When CdHgSe2 [P3m1] (+2.4% uniaxial strain along [1-100]) is calculated with PET-OMAD-S (machine-learned potential), the min. optical phonon freq. at Γ (imag. as negative) is 24.13 cm^-1. We ran DFT-PBE on ZrSiS [P4/nmm] (+2.4% biaxial strain in the (001) plane, other dimensions held) and found that its min. optical phonon freq. at Γ (imag. as negative) is 117.0 cm^-1.